Calculated properties

* a vacancy of N at the 180° domain wall on (21-30) in wurtzite AlN, an IDB* with a kink every 2½ cells, whose step moves those kinks, at +4% biaxial strain across the polar axis, charge +1, one defect per 83 Å² of wall: HSE06 on r2SCAN+rVV10 geometries (remark: not checked against measurements; uncorrected for its images' field, which can attract the wall) E_a for the wall step through the defect, easier direction 0.388 eV, E_b (wall step through the defect, harder direction) 0.390 eV, ΔE_barrier for the DW to pass the defect, overall, easier direction 0.800 eV, highest overall energy barrier for domain-wall motion past the defect in the harder direction 0.828 eV
* Sr in place of Hf paired with a vacancy of O at the 180° domain wall on (010) in polar orthorhombic (Pca21) HfO2, with the tetragonal pattern reversed and the polar layers in register, which is locally Pbca, charge 0, defect at (0, 0, 0) and (0.25, -0.25, -0.25) of the non-polar parent's cell, 3-fold O site, one defect per 53 Å² of wall, wall moving with oxygen crossing the cation plane: LDA on r2SCAN+rVV10 geometries (remark: not checked against measurements; the defect partly reverses its neighbours; the defect changes its form as the wall passes; a layer can be half reversed, so the wall's places are only nominal; the defect's form is only metastable; a lower path may be missing; a lower form on the path isn't counted; a well on the path isn't counted) E_a for the wall step through the defect, easier direction 0.827 eV, E_b (wall step through the defect, harder direction) 1.368 eV
* Ga in place of Zn at the 180° domain wall on (10-10) in wurtzite ZnO, the zigzag inversion boundary IDB*, charge +1, one defect per 101 Å² of wall, wall moving held flat: r2SCAN+rVV10 (remark: not checked against measurements; uncorrected for its images' field, which can attract the wall) E_a for the wall step through the defect, easier direction 1.416 eV, E_b (wall step through the defect, harder direction) 1.556 eV, ΔE_barrier for the DW to pass the defect, overall, easier direction 1.588 eV, highest overall energy barrier for domain-wall motion past the defect in the harder direction 1.606 eV
* substitutional C_Hf defect at the (010) 180° domain wall of Pca2_1 Hf0.5Zr0.5O2, with the tetragonal pattern reversed and the polar layers in register, which is locally Pbca, cations ordered in planes that alternate along c, charge 0, defect at (0, 0, 0) of the non-polar parent's cell, one defect per 53 Å² of wall, wall moving with oxygen crossing the cation plane: r2SCAN+rVV10 (remark: not checked against measurements) E_a for the wall step through the defect, easier direction 2.699 eV, E_b (wall step through the defect, harder direction) 2.718 eV, ΔE_barrier for the DW to pass the defect, overall, easier direction 2.763 eV, highest overall energy barrier for domain-wall motion past the defect in the harder direction 2.768 eV, DW migration barrier, defect-free, same wall area 0.743 eV
* substitutional Gd_Hf defect at the (010) 180° domain wall of Pca2_1 Hf0.5Zr0.5O2, with the tetragonal pattern reversed and the polar layers in register, which is locally Pbca, cations ordered in planes that alternate along c, charge -1, defect at (0, 0, 0) of the non-polar parent's cell, one defect per 53 Å² of wall, wall moving with oxygen crossing the cation plane: PBEsol on r2SCAN+rVV10 geometries (remark: not checked against measurements; uncorrected for its images' field, which can attract the wall) E_a for the wall step through the defect, easier direction 0.789 eV, E_b (wall step through the defect, harder direction) 0.841 eV, ΔE_barrier for the DW to pass the defect, overall, easier direction 0.799 eV, highest overall energy barrier for domain-wall motion past the defect in the harder direction 0.847 eV
* a proton bound to O at the 180° domain wall on (100) in tetragonal BaTiO3, with a and b clamped to SrTiO3, charge +1, defect at (0.5, 0.5, 0) of the non-polar parent's cell, one defect per 65 Å² of wall, wall moving held flat: LDA on r2SCAN+rVV10 geometries (remark: not checked against measurements; uncorrected for its images' field, which can attract the wall; may not be converged with the cell's length) E_a for the wall step through the defect, easier direction 0.170 eV, E_b (wall step through the defect, harder direction) 0.182 eV, ΔE_barrier for the DW to pass the defect, overall, easier direction 0.381 eV, highest overall energy barrier for domain-wall motion past the defect in the harder direction 0.381 eV
* Yb substituting for Al at the 180° domain wall on (10-10) in wurtzite AlN, the zigzag inversion boundary IDB*, charge 0, one defect per 185 Å² of wall, wall moving held flat: r2SCAN+rVV10 (remark: not checked against measurements) E_a for the wall step through the defect, easier direction 5.983 eV, E_b (wall step through the defect, harder direction) 6.130 eV, ΔE_barrier for the DW to pass the defect, overall, easier direction 6.093 eV, highest overall energy barrier for domain-wall motion past the defect in the harder direction 6.130 eV, DW migration barrier, defect-free, same wall area 6.034 eV
* Al in place of Ga at the 180° domain wall on (21-30) in wurtzite GaN, an IDB* with a kink every 2½ cells, whose step moves those kinks, charge 0, one defect per 87 Å² of wall: PBEsol on r2SCAN+rVV10 geometries (remark: not checked against measurements) E_a for the wall step through the defect, easier direction 1.195 eV, E_b (wall step through the defect, harder direction) 1.196 eV, ΔE_barrier for the DW to pass the defect, overall, easier direction 1.195 eV, highest overall energy barrier for domain-wall motion past the defect in the harder direction 1.196 eV, DW migration barrier, defect-free, same wall area 1.095 eV